HSE06 run on trigonal WSc2Ba3O9 (10-11) (P-3m1, #164), BaO termination above ScO2, from the bulk band edges finished: conduction band minimum below the vacuum level = 2.26 eV